Task: estimate the DFT (r2SCAN) result for La-doped wurtzite AlN with La on 33.3% of cation sites ((0001) film, equibiaxial strain -1%, one SQS realization, cell contents Al32La16N48) (remark: the same calculation in r2SCAN+rVV10 missed its lab check).
Answer: kt² 2.2 %

Q: What does DFT (r2SCAN) give for an oxygen vacancy near the a-SiO2/β-Ga2O3(-201) interface (d = 1.4 Å from interface 1 into a-SiO2, local coordination 2 × Si) (remark: one site in one model; shallow levels aren't counted)?
A: The stable charge with the Fermi level at the VBM of β-Ga2O3 is 2 e and the stable charge with the Fermi level at the CBM of β-Ga2O3 is 0.00 e.

Task: estimate the DFT (r2SCAN) result for a Ga atom (bonded to 4 O; 3.28 Å from the defect) at interstitial H (charge -1; as H on metal; nearest metals Ga at 1.6 Å, Zn at 2.0 Å, Zn at 2.4 Å, Ga at 3.1 Å and Zn at 3.1 Å) in a-InGaZnO4 model prepared by cooling at 3 K/ps (remark: such values missed their lab check; a learned potential made the glass; usually not the lowest form at this charge; the sign means little, as η is near 1).
Answer: quadrupole interaction constant C_Q of the ⁷¹Ga nucleus -24.2 MHz and η_Q 0.95

Task: estimate the DD-RSH-CAM result for tungsten at an interstitial site (W_i) in 4H-SiC (remark: a lower state may be missing; this method missed its lab check on levels).
Answer: PL band width W(300 K) for electron capture by the +2 state 0.47 eV

Q: What does r2SCAN + harmonic transition-state theory give for an N dangling bond (backed by two Si and one Ga) near the interface of Si3N4 on the polar faces of Al0.25Ga0.75N (1.5 Å into the amorphous Si3N4 from interface 1, the metal face, (0001), of Al0.25Ga0.75N against Si3N4, total charge 0, reaction: N• + H2 → N-H + H) (remark: one path at one site in one model; the released atom ends up bonded, not free; more than one step, with one saddle converged; only H's modes are counted; no tunnelling; not checked against measurements)?
A: The reverse H/D kinetic isotope effect at 125 °C is 8.9 and the reverse H/D kinetic isotope effect at 400 °C is 3.5.

Task: estimate the r2SCAN + Landauer transport result for the Σ5 (310)[001] symmetric tilt GB in CsCl-type RuAl with Zn on Al sites (with 1.18 solute atoms per square nanometre) (remark: this method missed its lab check on pure metals' clean boundaries; may not be converged).
Answer: change in specific resistance relative to the clean grain boundary 0.050 fΩ m², specific resistance 2.44 fΩ m², average electron reflection coefficient 76.1 % and conductance per area from the Landauer formula 0.3119 ×10¹⁵ S/m²

Task: estimate the PBE0-D3(BJ)/SMD//B3LYP-D4 with no outer waters result for the displacement of 3 H2O from aqueous [Ga(H2O)6]³⁺ by one C4H5NO4²⁻ ion to form [Ga(C4H5NO4)(H2O)3]⁺ (ligand, in any protonation state: iminodiacetate) (remark: the same calculation in ωB97M-V/SMD missed its lab check; the method's mean absolute error on like measurements is 8.8 log units).
Answer: log10 K_assoc at T = 25 °C 35.0

Q: What does DFT (r2SCAN) give for gold substituting for gallium (AuGa) in wurtzite GaN (total magnetic moment 2 μB for q = 0 and 1 μB for q = -1) (remark: this method missed its lab check)?
A: The (0/−) acceptor level above the valence band is 1.14 eV and the (0/−) acceptor level below the conduction band is 1.22 eV.

Task: estimate the HSE06 on r2SCAN geometries result for an O atom (neighbours Ga at 1.85 Å (which has 4 O), Zn at 1.93 Å (3 O), Ga at 2.01 Å (4 O); 2.54 Å from the defect) at an O vacancy holding one H (charge 0; as H on metal; the missing O was bonded to 2 Ga and 1 Zn; nearest metals Ga at 1.8 Å, Ga at 2.0 Å, Zn at 2.1 Å, Ga at 2.9 Å and Ga at 3.6 Å) in amorphous multicomponent oxide with In, Ga and Zn cations in a mole ratio of 1:4:1 (remark: not checked against measurements; a learned potential made the glass; it may ionize in a larger cell; this form is never the stable one in HSE06).
Answer: ¹⁷O Fermi contact term -113 MHz, ¹⁷O hyperfine principal value (smallest in magnitude) -106 MHz, principal ¹⁷O hyperfine coupling constant of intermediate magnitude -107 MHz and ¹⁷O hyperfine principal value (largest in magnitude) -126 MHz

Task: estimate the r2SCAN ΔSCF on r2SCAN+rVV10 geometries result for a Si atom (bonded to O and 3 C) of intact adsorbed SiMe3(OMe) on O-covered Mo(110) (0.50 ML, threefold sites, 2×1) (adsorbed at a surface density of 0.89 × 10¹⁴ per cm²) (remark: its lab check passed, but had no case like this; at best metastable, as a reacted form is lower; the hole is probably overscreened in this small cell).
Answer: silicon 2p3/2 electron binding energy below the Fermi level after calibration against a single experimental peak 101.37 eV

Task: estimate the r2SCAN on r2SCAN+rVV10 geometries result for one HCl molecule in amorphous SiO2 of low density (at one cell's lowest site, centred 3.28 Å from the nearest atom of the undisturbed glass, closest contact H to O 2.03 Å) (remark: not checked against measurements; the glass is a bond-switching model).
Answer: insertion energy (from the gas phase, negative when bound) -0.21 eV

Q: What does B3LYP-D4/C-PCM give for the first intermediate in the aqueous cleavage of the Si-O bond of Si(OH)3-OAl(OH)3⁻ (a cluster model of a silicate of Al) by HF (3 further explicit waters, etchant at 1 mol/L, associative path; at this point: adduct)?
A: The d(Si–O) for the bond to the leaving group is 1.630 Å, the new Si–F bond length is 1.858 Å and the ∠(new ligand–central atom–leaving group) is 90 °.

Q: What does DFT (PBEsol) give for Ru_2/NH-TiN(111) (full NH layer on the next N sites) (putative global minimum, unreacted with the surface) (remark: the same calculation in r2SCAN+rVV10 missed its lab check; rests on an intact structure that is metastable against reacting with the surface; an idealized termination)?
A: The E_b/n relative to isolated adatoms (positive = attractive) is -0.56 eV, the ΔE for detaching one adatom to infinite separation on the surface is -1.11 eV, the energy per atom relative to the bulk metal is 3.87 eV and the binding energy per atom relative to free atoms (positive = bound) is 3.89 eV.

Task: estimate the one-shot HSE06 on r2SCAN+rVV10 orbitals and geometries result for a vacuum-separated ZrO2 (011) slab containing 8 cation planes and constructed from the non-centrosymmetric orthorhombic structure (space group Pca2_1) (polarization axis c, +3% applied biaxial strain, 1 OH⁻ bound to the positively poled surface and as many H⁺ to the negatively poled one per 40 Å² cell) (remark: not checked against measurements; includes the effect of the field from its faces' net charge).
Answer: excess energy per surface area (mean of both faces, relative to the equally strained crystal and free H2O at 0 K) 1.082 J/m² and energy relative to the bulk monoclinic (P21/c) phase without strain and free H2O at 0 K 463.9 meV per cation

Q: What does rev-vdW-DF2//r2SCAN+rVV10 give for the removal of one surface atom as Ir(g) on initially bare Ir(100), after adsorbing 0.9 H per nm² (1.18 nm² cell) (remark: not checked against measurements; an upper bound)?
A: The ΔE_removal at the most favorable site found, with any ligands drawn from the surface is 8.52 eV.

Q: What does r2SCAN+rVV10 give for the reaction CH3* + H* → CH4(g) (recombinative desorption) at two neighbouring top atoms (Sc-CH3 and Ga-H) on otherwise H-covered GaN(0001) (H on three top atoms in four, 1.05 nm² cell)?
A: The Bader charge of the reacting Ga atom at the transition state is 1.01 e, the Bader charge of the reacting Sc atom at the transition state is 1.91 e, the Bader charge of the reacting H atom at the transition state is -0.06 e and the Bader charge of the reacting C atom at the transition state is -0.42 e.

Q: What does DFT (r2SCAN) give for LiGe in I4_1/a (geometry optimized at the r²SCAN level) (remark: its Fermi surface is small, so slight doping could change this greatly)?
A: The specific Sharvin conductance, (001) plane is 0.0418 ×10¹⁵ S/m², the specific Sharvin conductance, (100) plane is 0.0481 ×10¹⁵ S/m², the specific Sharvin conductance, (110) plane is 0.0485 ×10¹⁵ S/m², the specific Sharvin conductance, (101) plane is 0.0447 ×10¹⁵ S/m² and the specific Sharvin conductance, (111) plane is 0.0456 ×10¹⁵ S/m².

Q: What does rev-vdW-DF2//r2SCAN+rVV10 give for the reaction MoCl5 → MoCl4* + Cl* at a full inhibitor layer of aniline (bound by aniline → C6H6N* + H*; 1.7 per nm²), less one molecule per cell, on clean a-HfO2 surface (1.19 nm² of surface per supercell) (remark: not checked against measurements; one patch of a glass that a learned potential made; the reference layer relaxed to a lower form)?
A: The final-state energy with products adsorbed, relative to reactants at infinite separation is -2.58 eV.

Q: What does scalar-relativistic r2SCAN give for the isolated neutral Ru–Xe diatomic system (lowest-lying electronic state obtained)?
A: The HOMO level at 0.8 Å separation is -4.99 eV, the HOMO level at 0.9 Å separation is -4.72 eV, the HOMO level at 1 Å separation is -5.05 eV, the HOMO level at 1.1 Å separation is -5.64 eV, the HOMO level at 1.2 Å separation is -5.12 eV and the HOMO level at 1.3 Å separation is -5.16 eV.

Q: What does rev-vdW-DF2 give for aniline adsorbed on bare Cu(111) (coverage 1.14 per nm², intact) (remark: the same calculation in r2SCAN+rVV10 missed its lab check)?
A: The adsorption energy (negative if bound) is -0.91 eV.

Q: What does ωB97X-D3(BJ) give for gaseous Zr(CH3O)F3?
A: The electric dipole magnitude is 3.12 D.

Q: What does LAK on r2SCAN geometries give for an O atom (bonded to 3 In and 1 Zn; 3.60 Å from the defect) at an O vacancy (charge 0; the missing O was bonded to 2 In and 1 Ga; nearest metals In at 1.7 Å, In at 1.9 Å, Ga at 2.3 Å, In at 3.3 Å and In at 3.7 Å) in amorphous multicomponent oxide with In, Ga and Zn cations in a mole ratio of 3:1:2 (remark: such values missed their lab check; a learned potential made the glass; it may ionize in a larger cell)?
A: The oxygen-17 quadrupolar coupling C_Q is 3.41 MHz.

Task: estimate the HISS result for a bismuth-vacancy complex (BiGe–VGe) in diamond-cubic Ge (total magnetic moment 1 μB for q = -2 and 0 μB for q = -3) (remark: such values missed their lab check).
Answer: vertical emission energy for radiative electron capture at charge state -2 0.22 eV, E_abs for electron photoemission to the conduction band from q = -3 (vertical) 0.39 eV, vertical PL energy, valence band hole captured by the defect at q = -3 0.67 eV and Franck-Condon photoionization energy for hole release from charge -2 0.84 eV

Task: estimate the HSE06 ΔSCF on r2SCAN geometries result for an In atom (neighbours O at 2.03, 2.04, 2.10, 2.22 and 2.53 Å; nearest metal Zn at 3.04 Å; 2.27 Å from the defect) at an O vacancy (charge +2; the missing O was bonded to 2 In and 2 Zn; nearest metals Zn at 1.8 Å, In at 2.3 Å, Zn at 2.9 Å, In at 2.9 Å and Zn at 3.2 Å) in amorphous In-Ga-Zn oxide (In:Ga:Zn = 2:1:2) (remark: not checked against measurements; a learned potential made the glass; without the cell's charged background, about 0.2 eV higher per unit of positive charge).
Answer: ΔBE(In 3d) relative to the In mean in the defect-free film 0.20 eV